Simulation summary

Compound & Space group & Functional & Result \\
\hline
Nb2SiGeSe2 & P-4m2 & rVV10 & density of states within about 0.4 eV of the Fermi level 0.482 states/eV per atom; highest zone-centre vibration of the computed cell 410.6 cm⁻¹ \\
YMn2In & #160 & MACE-MPA-0 (machine-learned potential) & lowest optical phonon at the zone centre (negative if imaginary) 111.5 cm⁻¹ \\